{"formula": "CsHf2N3", "sg": "Cmc21", "xc": "r²SCAN", "formation energy [eV/atom]": -1.4}
{"formula": "KC3ON4H", "sg": "Fdd2", "xc": "r²SCAN", "volume [Å³/atom]": 12}
{"formula": "Ag2BeHfTe4", "sg": "P-42m", "xc": "HSE06", "computed least direct gap [eV]": 2.36, "computed band gap with spin-orbit coupling [eV]": 1.87, "density [g/cm³]": 6.02, "energy above competing phases [meV/atom]": 19}
{"formula": "BaAu2O2", "sg": "I41/amd", "xc": "r²SCAN", "volume [Å³/atom]": 19}
{"formula": "MnPd15Se32", "sg": "P1", "xc": "r2SCAN+rVV10", "volume [Å³/atom]": 22}
{"formula": "Zn(NH2)F", "sg": "I212121", "xc": "r2SCAN+rVV10", "magnetic moment [μB/atom]": 0.0}
{"formula": "LiAl2TaO6", "sg": "R3", "xc": "r²SCAN", "volume [Å³/atom]": 9}
{"formula": "TaZn2Ga", "sg": "I4/mmm", "xc": "r²SCAN", "shear modulus [GPa]": 46, "Young's modulus [GPa]": 124}